Calculations on the reaction Si-N + HCl → Si-Cl + H-N of one molecule with one Si-N bond in amorphous Si4O5N2 (at the bond with the lowest transition state found) with r2SCAN+rVV10 (remark: barely checked against measurements; a learned potential made the glass; probably about 0.2 eV too low, to judge by coupled cluster on molecules; the attacked bond doesn't fully break) yield an ETS − E(lowest state of the molecule beside the bond) of 0.04 eV.

With ωB97M-V/C-PCM//B3LYP-D4, we obtain for the aqueous oxidation of the Si-Sb bond of SiH2(OH)-SbH2 (a cluster model of antimony-doped silicon) by peracetic acid with HF (3 further explicit waters, etchant at 1 mol/L, its parts already together, an alternative to the lowest path found, multistep oxidation) (remark: this method missed its lab check; rough, as a constrained structure stands in for a saddle) a maximum Gibbs energy rise from the reactants or any minimum to a later transition state at 25 °C of 90.7 kJ mol⁻¹.

Calculations on cleavage through a sheet of Sc on Mo sites in the (100) plane of Mo (space group Im-3m) (2.52 Sc per nm² or 1 per 4 primitive cells of the plane, neutral cell, cut between atomic planes 1.58 Å apart, with Sc on the relaxed surface after cleaving) with r²SCAN (remark: r2SCAN probably overstates the clean faces' magnetism) yield an electron work function (of the face with Sc) of 3.58 eV.

With RPBE on rescaled rev-vdW-DF2 geometries, we obtain for O out-diffusion at the stepped Rh(211) surface (the most weakly bound atom of an adsorbed layer of 5.6 O atoms/nm² (4 per cell), with the others left on the surface, from its most stable site 2.15 to 4.3 Å deep to that up to 2.15 Å deep) (remark: not checked against measurements) an overall energy barrier without zero-point correction of 1.04 eV.

Calculations on a gain peak (mostly the wag of CH2 bonded to C and N) in the infrared difference spectrum (after less before, reacting groups only, field normal to the surface, 20 cm-1 line width) of the step O-H* + Hf(NEt2)4 → O-Hf(NEt2)3* + HNEt2 on α-cristobalite SiO2(101) with 4.9 single silanols per nm² (1.6 nm² cell) with r2SCAN+rVV10 (remark: such values missed their lab check in r2SCAN+rVV10; the product may have lower forms) yield a vibrational frequency in the harmonic approximation of 1386 cm-1.

Calculations on the Sc-Ga pair (Sc_Si–Ga_Si) in 4H-SiC (space group P63mc) (4H polytype, charge -1, spin 1/2, on the hexagonal site of Si and the quasi-cubic site of Si, about Cs symmetry, nucleus: C with 3 Si at 1.82 to 1.85 Å and 1 Sc at 2.10 Å, 3.59 Å from the atom with the most spin, mean of 2 alike) with r2SCAN on HSE06 geometries (remark: in a test radical the isotropic part was over 25% off the all-electron value) yield a ¹³C Fermi contact term a of 3.52 MHz and a dipolar part of the ¹³C hyperfine interaction, (A∥ − A_iso)/2 of 3.33 MHz.

With r2SCAN ΔSCF on r2SCAN+rVV10 geometries, we obtain for a surface Ta atom (bonded to 5 N, and to 2 N of the adsorbate; 0.5 Å below the adsorbate-free surface's top heavy atom) beside intact adsorbed N2 on TaN(100) (cubic, clean, distorted) (coverage 0.65 per nm²) (remark: its lab check passed, but had no case like this; the thin slab distorts; the surface is metastable, as it has a lower form; the slab is probably too thin, so it may be 0.4 eV off; its calibration, in a metal, may not carry over) an EB(Ta 4f7/2) (EF = 0, calibrated to one experimental line) of 24.00 eV.

With r²SCAN, we obtain for BAs (space group F-43m) doped with Si to 2.3×10²¹ cm⁻³ (6.25% substitution of B) (periodic array of neutral dopants, at the undoped r2SCAN lattice, no spin-orbit coupling) (remark: the same calculation in HSE06 missed its lab check; the Fermi level is uncertain) a Fermi energy measured from the top of the valence band of 1.694 eV.

Calculations on the aqueous-phase process [Ru(C2H7NO)(H2O)4]²⁺ + H2O → [Ru(C2H7NO)(OH)(H2O)4]⁺ + H⁺ (ligand, in any protonation state: ethanolamine) with PBE0-D3(BJ)/SMD//B3LYP-D4 with no outer waters and a literature proton hydration energy (remark: the same calculation in ωB97M-V/SMD missed its lab check; the method's mean absolute error on like measurements is 4.1 log units) yield a pK_a at 25 °C of 12.2.

With HSE06 on r2SCAN geometries, we obtain for an H on metal at an O vacancy holding two H (charge +2) in amorphous indium gallium zinc oxide with an atomic ratio of In:Ga:Zn = 4:1:1 (remark: such values missed their lab check, which had only other elements; a learned potential made the glass; some sites aren't minima in HSE06; some sites include a lasting rearrangement of the glass) a magnitude of the ²H NQCC C_Q, 7-site average of 0.030 MHz, a smallest ²H NMR quadrupolar coupling magnitude C_Q in a set of 7 sites of 0.018 MHz, a magnitude of the ²H NQCC C_Q, highest of 7 sites of 0.051 MHz, a 1σ scatter of absolute ²H C_Q values over 7 sites of 0.011 MHz, a site-averaged ²H quadrupolar coupling magnitude abs(C_Q) over 3 sites bonded to 2 In of 0.035 MHz and a site-averaged ²H quadrupolar coupling magnitude abs(C_Q) over 3 sites bonded to 3 In of 0.030 MHz.

Calculations on the removal of one surface atom as SiF2(g) on F-substituted OH/Si(111) (one OH atop each outermost Si, 2.6 OH per nm² replaced) (1.15 nm² cell) with r2SCAN+rVV10 (remark: not checked against measurements; an upper bound) yield a removal energy at the easiest site found, with any ligands taken from the surface of 4.50 eV.

With r2SCAN ΔSCF on r2SCAN+rVV10 geometries, we obtain for a surface O atom (bonded to O and 3 Hf; 4.7 Å below the adsorbate-free surface's top heavy atom; one of 2 alike) beside reacted F2 (split into 2 × F (on Hf)) on a-HfO2 (6.7 F/nm²) (coverage 0.84 per nm²) (remark: its lab check passed, but had no case like this; one small patch, and a learned potential made the glass; the surface is metastable, as it has a lower form; other products may be lower) an O 1s initial-state shift vs. the substrate line of 2.35 eV.